Relaxed structures from a DFT study of interstitial H near the interface of amorphous Al2O3 on β-Ga2O3(-201)

They can include metastable forms and reference structures, such as a clean host or a free molecule. Learned potentials proposed many of the starting structures, and made any amorphous part.

A periodic cell (Al96Ga120HO324, charge -1), relaxed in HSE06:
541
Lattice="10.9108 10.5813 0 -10.2616 10.5813 0 0 0 25.3893" pbc="T T T"
Al 0.47 9.94 0.029
Al 0.776 20.5 0.007
Ga -4.624 8.691 0.108
Ga 5.971 8.678 0.116
Ga 3.682 6.66 0.203
Ga 3.989 17.24 0.2
Ga -0.715 2.242 0.346
Ga -0.389 12.865 0.336
Ga 1.686 4.236 0.421
Ga -2.411 10.725 0.443
Ga 8.145 10.718 0.396
Ga 2.014 14.807 0.443
O 3.371 4.856 0.815
O -5.148 6.945 0.767
O 5.45 6.938 0.783
O 3.697 15.437 0.825
O -2.984 9.077 1.027
O 7.598 9.082 1.042
O 0.985 2.667 1.064
O 0.398 5.514 1.065
O -5.831 9.946 1.109
O 4.767 9.95 1.105
O 1.308 13.25 1.095
O 0.726 16.094 1.074
O -2.196 6.129 1.167
O -0.658 11.05 1.181
O 9.912 11.036 1.16
O -6.386 12.483 1.237
O 4.21 12.487 1.243
O -4.059 14.584 1.163
O 6.533 14.598 1.16
O -1.868 16.701 1.168
O 2.619 7.683 1.294
O -0.098 8.488 1.321
O -8.746 10.418 1.311
O 1.852 10.422 1.325
O -3.617 12.005 1.268
O 6.976 12.014 1.263
O 2.935 18.265 1.292
O 0.221 19.066 1.312
O -1.766 3.379 1.418
O -1.44 13.947 1.463
Ga -4.142 5.889 2.004
Ga -3.808 16.462 2.016
Ga -5.927 14.342 2.076
Ga 4.662 14.341 2.082
Ga 1.041 7.186 2.245
Ga -1.898 8.023 2.18
Ga -7.378 9.271 2.159
Ga 3.219 9.273 2.16
Ga -8.191 12.18 2.22
Ga 2.398 12.179 2.234
Ga 1.36 17.759 2.239
Ga -1.574 18.607 2.18
Ga -5.199 11.368 2.41
Ga 5.395 11.373 2.413
Ga -1.21 4.943 2.477
Ga -2.998 13.474 2.484
Ga 7.595 13.478 2.476
Ga -0.888 15.522 2.486
Ga 0.256 10.107 2.629
Ga 0.579 20.686 2.612
O 4.931 5.31 3.117
O -3.475 7.362 3.14
O 7.116 7.362 3.147
O 5.26 15.894 3.117
O 2.756 3.212 3.15
O 3.087 13.791 3.163
O -0.695 6.711 3.263
O -6.952 10.966 3.297
O 3.642 10.967 3.301
O -4.764 13.101 3.336
O 5.83 13.106 3.336
O -0.371 17.293 3.264
O -2.918 4.632 3.363
O 2.072 6.029 3.433
O -6.303 8.184 3.421
O 4.289 8.186 3.422
O 1.482 8.829 3.415
O -1.337 9.449 3.448
O 9.256 9.451 3.447
O -2.606 15.22 3.368
O 2.395 16.608 3.434
O 1.805 19.412 3.408
O 0.616 1.078 3.469
O -4.137 10.252 3.512
O 6.453 10.256 3.515
O 0.945 11.656 3.489
O -0.065 3.926 3.571
O -1.947 12.341 3.617
O 8.648 12.346 3.603
O 0.258 14.511 3.586
Ga 3.783 6.495 3.953
Ga -4.604 8.532 4.011
Ga 5.988 8.535 4.012
Ga 4.106 17.074 3.954
Ga -0.579 2.263 4.147
Ga 1.658 4.355 4.066
Ga -0.26 12.844 4.147
Ga 1.983 14.936 4.072
Ga -2.475 10.677 4.161
Ga 8.119 10.681 4.154
Ga -0.826 6.878 5.135
Ga -0.502 17.459 5.135
Ga -3.021 4.764 5.209
Ga -7.064 11.097 5.154
Ga 3.523 11.099 5.157
Ga -4.88 13.223 5.194
Ga 5.708 13.226 5.194
Ga -2.699 15.346 5.215
Ga 1.708 19.533 5.246
Ga 1.385 8.951 5.253
O -1.317 5.203 5.726
O 0.855 7.275 5.74
O -7.516 9.428 5.747
O 3.072 9.429 5.748
O -5.364 11.536 5.716
O 5.223 11.539 5.716
O -0.994 15.787 5.73
O 1.18 17.857 5.74
O -3.186 13.661 5.754
O 7.403 13.66 5.751
O 1.503 4.481 5.933
O 3.675 6.599 5.863
O -4.717 8.7 5.897
O 5.871 8.703 5.897
O 1.828 15.064 5.939
O 3.999 17.18 5.865
O -0.707 2.385 5.997
O -4.166 5.953 5.96
O -1.968 8.048 5.96
O 0.215 10.159 5.997
O -2.572 10.831 6.001
O 8.018 10.834 5.997
O -8.191 12.288 5.974
O 2.396 12.289 5.978
O -0.385 12.966 5.999
O -6.028 14.414 5.954
O 4.559 14.415 5.956
O -3.843 16.537 5.963
O -1.643 18.63 5.96
O 0.541 20.741 5.994
Ga 4.857 5.38 6.949
Ga -6.484 8.349 6.94
Ga 4.105 8.35 6.941
Ga 5.181 15.962 6.949
Ga 0.509 1.132 6.991
Ga 2.685 3.249 6.977
Ga -0.292 4.141 6.987
Ga 1.905 6.23 6.955
Ga -3.529 7.488 6.963
Ga 7.059 7.489 6.965
Ga -1.35 9.586 6.994
Ga 9.238 9.586 6.992
Ga -4.328 10.481 6.976
Ga 6.261 10.482 6.974
Ga 0.832 11.715 6.991
Ga -2.152 12.608 7.016
Ga 8.435 12.607 7.015
Ga 3.009 13.832 6.981
Ga 0.032 14.723 6.989
Ga 2.229 16.812 6.958
O 2.527 7.784 7.946
O 2.852 18.365 7.949
O 0.922 2.904 7.997
O -1.855 3.576 8.005
O 3.109 5.027 7.989
O 0.349 5.663 7.995
O -5.307 7.127 7.979
O 5.28 7.128 7.98
O -3.127 9.23 7.995
O 7.462 9.232 7.994
O -5.872 9.894 7.971
O 4.716 9.896 7.969
O -0.946 11.362 8.009
O 9.643 11.362 8.008
O -3.717 12.029 8
O 6.871 12.03 7.998
O 1.244 13.486 7.999
O -1.532 14.157 8.008
O 3.433 15.609 7.993
O 0.673 16.245 7.999
O -2.495 6.422 8.219
O -0.309 8.521 8.223
O -8.713 10.643 8.222
O 1.873 10.643 8.22
O -6.533 12.77 8.212
O 4.054 12.77 8.213
O -4.363 14.9 8.217
O 6.223 14.9 8.217
O -2.17 17.004 8.221
O 0.016 19.103 8.225
Ga -3.006 4.762 8.807
Ga -0.803 6.848 8.794
Ga 1.387 8.96 8.774
Ga -7.017 11.087 8.766
Ga 3.569 11.086 8.764
Ga -4.854 13.228 8.795
Ga 5.733 13.227 8.793
Ga -2.681 15.344 8.809
Ga -0.478 17.43 8.799
Ga 1.712 19.542 8.778
Ga -5.41 7.254 9.849
Ga 5.182 7.253 9.85
Ga 0.798 3.045 9.859
Ga 2.99 5.154 9.861
Ga -3.234 9.365 9.86
Ga 7.358 9.364 9.86
Ga -1.062 11.494 9.868
Ga 9.528 11.493 9.867
Ga 1.118 13.628 9.861
Ga 3.31 15.736 9.865
O 0.316 1.358 10.402
O 2.5 3.471 10.398
O 4.682 5.585 10.427
O -3.719 7.685 10.418
O 6.873 7.684 10.416
O -1.541 9.808 10.409
O 9.049 9.809 10.41
O 0.638 11.938 10.4
O 2.822 14.051 10.399
O 5.004 16.167 10.43
O -0.361 4.238 10.636
O -6.573 8.437 10.628
O 4.016 8.438 10.619
O 1.266 9.088 10.631
O -4.393 10.571 10.618
O 6.196 10.57 10.616
O -7.131 11.217 10.625
O 3.457 11.214 10.622
O -2.219 12.693 10.64
O 8.371 12.694 10.637
O -0.039 14.821 10.639
O 1.59 19.671 10.636
O -3.106 4.893 10.672
O 1.838 6.34 10.667
O -0.91 6.99 10.658
O -4.959 13.353 10.656
O 5.628 13.352 10.654
O -2.78 15.473 10.673
O 2.16 16.921 10.676
O -0.583 17.573 10.664
Ga -5.94 9.986 11.631
Ga 4.65 9.981 11.629
Ga -8.902 10.865 11.632
Ga 1.683 10.861 11.625
Ga 6.812 12.111 11.649
Ga -1.914 3.66 11.661
Ga 0.265 5.769 11.686
Ga -2.693 6.635 11.712
Ga 2.466 7.874 11.665
Ga -0.497 8.739 11.665
Ga -3.777 12.112 11.654
Ga -6.722 12.999 11.666
Ga 3.863 12.993 11.661
Ga -1.593 14.242 11.666
Ga -4.556 15.115 11.714
Ga 6.028 15.114 11.714
Ga 0.585 16.35 11.696
Ga -2.365 17.219 11.718
Ga 2.783 18.458 11.674
Ga -0.171 19.321 11.674
O 0.118 10.296 12.615
O -8.277 12.405 12.623
O 2.31 12.395 12.621
O 0.444 20.881 12.618
O -4.265 6.078 12.696
O -2.062 8.185 12.654
O -7.706 9.618 12.671
O 2.877 9.612 12.663
O -5.526 11.762 12.716
O 5.06 11.76 12.712
O -3.33 13.89 12.744
O 7.257 13.887 12.739
O 4.45 14.547 12.654
O -6.133 14.55 12.658
O -3.936 16.657 12.689
O -1.738 18.772 12.655
O -0.867 2.585 12.832
O -1.464 5.425 12.769
O 0.684 7.543 12.782
O -4.899 8.916 12.836
O 5.688 8.908 12.832
O -2.738 11.03 12.837
O 7.852 11.035 12.834
O -0.545 13.16 12.825
O -1.139 16.011 12.778
O 1.012 18.13 12.797
O 1.306 4.686 12.851
O 3.474 6.849 12.95
O 1.626 15.26 12.852
O 3.792 17.429 12.955
Ga 0.825 3.011 13.391
Ga -3.218 9.358 13.422
Ga 7.366 9.363 13.422
Ga -1.043 11.487 13.352
Ga 9.546 11.49 13.354
Ga 1.147 13.582 13.386
Ga 2.971 5.158 13.463
Ga -5.423 7.279 13.47
Ga 5.174 7.268 13.481
Ga 3.291 15.734 13.459
Al 2.795 9.734 14.433
Al -7.791 9.751 14.444
Al -5.585 11.806 14.524
Al 4.992 11.8 14.519
Al 7.214 13.968 14.542
Al -1.443 5.504 14.594
Al 0.556 7.65 14.598
Al -3.369 13.986 14.551
Al -1.119 16.092 14.612
Al 0.892 18.238 14.623
O -6.131 10.167 14.935
O 4.452 10.159 14.921
O 6.618 12.348 14.993
O -3.958 12.356 14.995
O -2.035 3.886 15.063
O 0.192 5.983 15.108
O 2.158 8.239 15.146
O 1.625 10.82 15.144
O -8.956 10.862 15.125
O -1.702 14.465 15.062
O 0.521 16.565 15.114
O 0.746 2.937 15.216
O -1.176 11.559 15.183
O 9.414 11.57 15.186
O 1.061 13.468 15.202
O -4.57 15.14 15.244
O 5.995 15.118 15.214
O 2.489 18.845 15.171
O 2.889 5.054 15.268
O -2.568 6.683 15.312
O -5.239 7.383 15.312
O 5.351 7.377 15.314
O -3.318 9.499 15.258
O 7.258 9.523 15.252
O 3.203 15.626 15.262
O -2.232 17.282 15.328
O -0.602 8.762 15.401
O -6.721 12.911 15.358
O 3.851 12.891 15.366
O -0.276 19.341 15.428
Al -4.145 6.078 15.921
Al -8.397 12.318 16.001
Al 2.175 12.287 16.012
Al -3.79 16.687 15.997
Al 5.561 9.072 16.146
Al -2.95 11.275 16.12
Al 7.628 11.264 16.115
Al -6.18 14.498 16.117
Al 4.383 14.484 16.113
Al -0.943 2.748 16.209
Al -5.02 9.068 16.167
Al -0.088 10.361 16.177
Al 10.496 10.372 16.185
Al -0.612 13.324 16.205
Al 1.372 5.165 16.448
Al -2.127 8.304 16.433
Al 8.466 8.278 16.472
Al 1.691 15.757 16.458
Al 2.327 8.323 16.949
O -4.619 10.723 17.049
O -2.279 12.857 17.047
O 8.287 12.865 17.036
Al 2.649 18.928 16.991
O 0.107 1.408 17.117
O 5.95 10.718 17.063
O 0.432 11.951 17.118
O -0.1 4.189 17.181
O 3.931 9.064 17.222
O -1.869 10.216 17.241
O 8.71 10.222 17.241
O 0.248 14.732 17.162
O 1.501 6.796 17.339
O -3.834 8.09 17.338
O 6.719 8.095 17.31
O -6.635 9.069 17.253
O 1.804 17.399 17.323
O 2.665 4.194 17.434
O -3.654 5.259 17.391
O 2.996 14.786 17.428
O -3.257 15.834 17.437
O 1.378 20.106 17.427
O 1.032 9.464 17.454
O -7.649 11.645 17.539
O 2.918 11.619 17.554
O -1.277 7.197 17.704
O -5.154 14.128 17.679
O 5.419 14.111 17.678
O -0.993 17.768 17.779
Al -6.168 10.738 17.907
Al 4.403 10.719 17.925
Al -3.244 14.016 18.092
Al 7.297 13.987 18.081
Al -9.18 11.05 18.277
Al 1.391 11.014 18.295
Al -2.375 5.947 18.36
Al -2.094 16.568 18.591
Al 3.821 4.132 18.737
Al 0.331 7.417 18.7
Al 4.133 14.713 18.738
Al 0.64 17.915 18.729
Al -2.471 11.115 18.829
Al 8.095 11.096 18.829
Al -0.374 4.106 18.91
Al 0.001 14.664 18.898
O -2.125 4.255 18.97
O -1.755 14.81 19.017
Al -3.956 8.268 19.112
Al 6.501 8.302 19.083
O -3.627 12.499 19.154
O 6.949 12.497 19.163
O 0.769 16.184 19.505
O 0.1 5.741 19.557
O 2.062 7.87 19.647
O 2.465 18.529 19.587
O 4.144 5.573 19.679
O -3.105 6.802 19.72
O -5.653 8.34 19.71
O 4.799 8.44 19.666
O -3.047 9.629 19.711
O 7.522 9.601 19.684
O -5.891 11.028 19.657
O 4.677 11.06 19.673
O 4.51 16.154 19.67
O -3.251 17.344 19.717
O 0.787 13.391 19.848
O 0.453 2.875 19.854
O -0.303 8.572 19.927
O -9.098 10.785 19.945
O -1.128 11.248 19.909
O 9.447 11.253 19.893
O 0.075 19.179 19.897
O 1.483 10.722 19.959
O -6.777 13.519 19.997
O 3.8 13.541 20.011
Al 3.596 7.191 20.124
H -1.105 16.994 20.059
Al 3.935 17.763 20.115
Al -5.036 12.657 20.268
Al 5.534 12.659 20.278
Al 1.934 3.063 20.81
Al -6.172 9.713 20.782
Al 4.372 9.754 20.813
Al 2.244 13.647 20.824
Al 1.568 19.701 20.806
Al -0.076 1.271 20.895
Al 1.211 9.084 20.855
Al -1.536 9.594 20.869
Al 9.054 9.575 20.851
Al 0.265 11.838 20.911
O -4.442 14.302 20.961
O 6.13 14.303 20.98
Al 5.1 5.334 21.323
Al 0.319 5.811 21.304
Al 5.344 15.882 21.348
Al 0.592 16.356 21.268
Al -2.233 17.06 21.261
Al -2.605 6.486 21.394
O 1.66 4.653 21.664
O 1.962 15.2 21.706
O -1.354 5.227 21.838
O -6.495 6.871 21.799
O 4.16 6.891 21.782
O -7.675 9.43 21.752
O 2.89 9.418 21.784
O -1.945 8.017 21.924
O 0.007 10.216 21.927
O -1.651 18.626 21.898
O 0.338 20.818 21.907
O 1.56 1.828 21.951
O 0.893 7.307 22.012
O -4.849 12.061 21.966
O 5.719 12.06 21.977
O 1.9 12.385 21.955
O -0.992 15.743 21.955
O 1.216 17.858 21.966
O -4.183 6.24 22.077
O -5.054 9.324 22.081
O 5.527 9.33 22.079
O -3.778 16.792 22.131
O -1.097 2.205 22.238
O -2.447 10.513 22.348
O 8.139 10.555 22.31
O -0.764 12.754 22.266
O 4.304 4.431 22.748
Al 6.483 10.649 22.742
Al -4.112 10.651 22.749
Al -5.108 7.649 22.816
Al 5.54 7.636 22.807
Al -4.654 13.726 22.754
Al 5.923 13.717 22.765
O 4.608 14.995 22.776
Al -1.703 3.727 22.902
Al -1.364 14.281 22.937
Al 2.66 4.753 23.152
Al -0.996 11.201 23.223
Al 9.584 11.211 23.197
Al 2.956 15.317 23.171
O -3.4 3.692 23.496
Al -7.497 9.4 23.541
O -3.071 14.239 23.513
Al 3.113 9.388 23.565
Al -1.635 18.849 23.638
Al 1.722 1.716 23.669
Al 0.972 7.361 23.74
Al -1.967 8.3 23.665
Al 2.061 12.282 23.675
Al 1.294 17.923 23.69
O -3.675 7.972 23.984
O 6.924 7.989 23.999
O 2.061 3.404 24.137
O -7.231 11.102 24.098
O 3.38 11.096 24.107
O 2.197 6.123 24.206
O -0.729 7.04 24.245
O 4.282 8.142 24.19
O -6.328 8.157 24.181
O 2.389 13.965 24.166
O 2.517 16.7 24.214
O -0.398 17.6 24.235
O 1.839 19.506 24.244
O 1.534 8.934 24.278
O 0.228 1.015 24.352
O -0.846 4.146 24.412
O -1.163 9.715 24.416
O 9.405 9.71 24.389
O 0.568 11.593 24.37
O -5.019 12.993 24.401
O 5.588 13 24.412
O -4.423 10.493 24.498
O 6.202 10.505 24.503
O -0.518 14.657 24.488
O -2.009 12.232 24.7
O 8.581 12.25 24.682
Al -5.796 11.546 25.135
Al 4.814 11.549 25.144
Al -3.468 13.428 25.145
Al 7.139 13.45 25.145
Al -1.006 5.655 25.297
Al -0.675 16.222 25.299
